Simulation summary

reaction Ta(Cp)* → Ta(cyclo[CCHCHCHCH])* + H* on Si-terminated TaSi2(10-12) precovered with 11.8 Si per nm², surface cell area 1.53 nm² | rev-vdW-DF2 | d_TS(C-H), breaking bond 2.02 Å | ν_imag of the transition state (magnitude, slab frozen) 632 cm⁻¹ | net atomic Bader charges summed over the adsorbate in the transition state 0.15 e | ZPE correction to E_a,fwd -0.20 eV
conversion of adsorbed (CH3)2NNH2 to adsorbed CH3N(CH2)NH2 plus adsorbed hydrogen on Ru(0001) covered beforehand by 2.9 TMM per nm², 1.02 nm² cell, tmm: trimethylenemethane | rev-vdW-DF2 (remark: the barrier may be too high, as the path starts above the reactants' lowest state) | d_TS(C-H), breaking bond 1.45 Å | ν_imag of the transition state (magnitude, slab frozen) 862 cm⁻¹ | net atomic Bader charges summed over the adsorbate in the transition state -0.03 e | ZPE correction to E_a,fwd -0.14 eV
the reaction (MeCp)* → cyclo[C(CH2)CHCHCHCH]* + H* on Al-terminated D023-ZrAl3(110) | rev-vdW-DF2 | d_TS(C-H), breaking bond 1.76 Å | ν_imag of the transition state (magnitude, slab frozen) 1024 cm⁻¹ | net atomic Bader charges summed over the adsorbate in the transition state -1.54 e | ZPE correction to E_a,fwd -0.21 eV
reaction Ir(MeCp)(chd)* → Ir(cyclo[CH2CHCHCHCHCH])(MeCp)* + H* on Ir(211) precovered with 1.6 (MeCp) per nm², 1.82 nm² cell, chd: 1,3-cyclohexadiene | rev-vdW-DF2 | d_TS(C-H), breaking bond 1.49 Å | ν_imag of the transition state (magnitude, slab frozen) 832 cm⁻¹ | net atomic Bader charges summed over the adsorbate in the transition state -0.37 e | ZPE correction to E_a,fwd -0.11 eV